Calculated properties

the third transition state in the aqueous cleavage of the Sn-O bond of Sn(OH)3-OZn(OH)(H2O)2 (a cluster model of an oxide of In, Ga, Zn or Sn, such as IGZO or ITO) by oxalic acid (3 further explicit waters, etchant at 1 mol/L, a path on which the metal first binds the new group; at this point: Sn-O forms, Sn-O breaks and H transfer) was studied in B3LYP-D4/C-PCM, where its length of the Sn–O bond to the leaving group equals 2.755 Å, its absolute value of the imaginary frequency equals 123 cm⁻¹, its length of the forming Sn–O bond equals 2.240 Å and its bond angle between the attacking and departing groups equals 57 deg.
Si2H6* → SiH3SiH2* + H* on Co/Si-terminated CoSi(100) with 1.9 EtCp/nm² preadsorbed (surface cell area 1.56 nm²) was studied in harmonic transition-state theory on r2SCAN+rVV10//rev-vdW-DF2 (remark: the same calculation in rev-vdW-DF2 missed its lab check on clean surfaces' barriers; the slab's lower magnetic state isn't used), where its log10 of the reverse rate coefficient in s⁻¹ per surface site at 300 °C, for unit coverages of the reacting species equals 6.1 and its log10(reaction probability per collision from the gas) at 300 °C, site blocking by the layer ignored equals 0.0.
Within PBE0-D3(BJ) on r2SCAN+rVV10 geometries, one H2O molecule in GeS2 in non-crystalline form (lowest-energy site in one cell, centered 2.37 Å from the nearest atom of the pristine glass, shortest contact O–Ge 2.00 Å) (remark: not checked against measurements; a learned potential made the glass; bonds of the glass change) is found to have a solution energy (relative to the free gas, negative if bound) of -0.58 eV.
Within PBEsol on HSE06 geometries, the gold interstitial in wurtzite GaN in P63mc (charge +2, spin 1/2, about Cs symmetry, nucleus: Ga with 4 N at 1.95 to 1.98 Å, 2.75 Å from the atom with the most spin) (remark: the isotropic part lacks core polarization) is found to have a ⁶⁹Ga isotropic hyperfine coupling of -5.77 MHz and a dipolar hyperfine coupling T(⁶⁹Ga) (A∥ = A_iso + 2T) of 0.72 MHz.
Within r2SCAN, Mg diffusion along the Σ5 (001) twist grain boundary in fcc Cu (remark: this method missed its lab check) is found to have an energy penalty for substitutional occupancy by Mg relative to its most stable state there of 0.00 eV, an energy difference between the substitutional Mg–vacancy pair on Cu sites and the most stable state of Mg there of 0.22 eV and an energy of interstitial or interstitialcy Mg above the most favourable Mg configuration there of 0.56 eV.
Within transition-state theory on ωB97M-V//r2SCAN+rVV10, the reaction NH3(g) → NH2* + H* (dissociative adsorption; NH2 goes to the Ga atom and H to the Sb atom) at two bonded surface atoms (bare Ga and bare Sb) on clean GaSb(110) (1.58 nm² cell) (remark: r2SCAN+rVV10 missed its lab check on barriers) is found to have a log10 r (r in s⁻¹ per free site), from the gas phase at 1 Torr and 400 °C of -4.2, a log10 r (r in s⁻¹ per free site), from the gas phase at 1 Torr and 550 °C of -2.8, a log10 r (r in s⁻¹ per free site), from the gas phase at 1 Torr and 700 °C of -1.8, a log10 of the rate constant in s⁻¹ from the adsorbed state at 400 °C of -2.1, a log10 of the rate constant in s⁻¹ from the adsorbed state at 550 °C of 0.7 and a log10 of the rate constant in s⁻¹ from the adsorbed state at 700 °C of 2.8.
Ge(110) with a full top-site H termination (one H per top Ge atom) after adsorbing 0.7 HCl per nm² (1.36 nm² surface cell) was studied in r2SCAN+rVV10 (remark: a rebuilt layer, which a real surface needn't reach; from a provisional projection), where its average ICOHP of the H-Ge bonds for added H coordinated to 1 Ge equals -6.08 eV and its ICOBI-derived mean bond order of H–Ge bonds formed by added H having 1 Ge in the first coordination shell equals 0.90.
A C atom (in C4F3; bonded to 2 C and F) of reacted hexafluorobutadiene (split into 3 × F (on La) and C4F3 (on La and O)) on adsorbate-free hexagonal La2O3(0001) (surface coverage 0.83 nm⁻²) was studied in r2SCAN ΔSCF on r2SCAN+rVV10 geometries (remark: not checked against measurements; other products may be lower; a little less sure, as it converged slowly), where its C 1s BE shift referenced to C bonded to 2 C and F in gas-phase C4F6 equals -1.86 eV and its final-state (screening) part of the C 1s shift (relative to C bonded to 2 C and F in gaseous C4F6) equals -1.50 eV.
Within r2SCAN+rVV10//rev-vdW-DF2, the conversion of surface-bound CH3CH2OH to surface-bound CH3CH2O and one H adatom on Mo(110) with acac preadsorbed at an areal density of 2.3 nm⁻² (1.75 nm² cell, acac: acetylacetonate) (remark: not checked against measurements; the layer has a lower arrangement that the search missed) is found to have a reaction energy relative to isolated adsorbed species, without coadsorbate interactions of -1.60 eV.
the transition state of the gas-phase ligand exchange PtF6 + SiCl4 → PtClF5 + SiCl3F (triplet path, step 2 of 2) was studied in ωB97X-D3(BJ), where its Pt-F bond length (bond that breaks during the reaction) equals 2.58 Å, its Pt-F Mayer bond order (bond broken by the reaction) equals 0.08, its Si-Cl bond length (bond that breaks during the reaction) equals 4.46 Å, its Si-Cl Mayer bond order (bond broken by the reaction) equals 0.00, its platinum–chlorine distance for the bond that the reaction forms equals 3.06 Å and its Mayer bond index of the Pt-Cl bond that the reaction creates equals 0.18.
A Cl atom (bonded to Al) of intact adsorbed AlCl3 on AlN(10-10) with one NH2 adsorbed at each top-layer Al site and one H at each top-layer N site (surface coverage 1.08 nm⁻²) was studied in r2SCAN on r2SCAN+rVV10 geometries, where its atoms-in-molecules (AIM) charge on Cl in the ground state equals -0.81 e, its Cl Bader charge (core-hole state, incl. hole charge) equals 0.03 e and its increase in the adsorbate's Bader electron population with the core hole (an overestimate of the charge transfer) equals 0.14.
an O vacancy with added H near the interface of amorphous ZrO2 on amorphous Al2O3 (0.9 Å into the amorphous Al2O3 from interface 1) was studied in HSE06 (remark: one site in one model; the passivant doesn't stay bonded at the defect; its depth differs with its charge), where its net spin moment, q = +3 equals 0.00 Bohr magnetons, its length of the shortest bond formed by the H atom, with O, charge state +3 equals 0.966 Å and its atomic charge of H in the intrinsic atomic orbital basis, charge state +3 equals 0.42 e.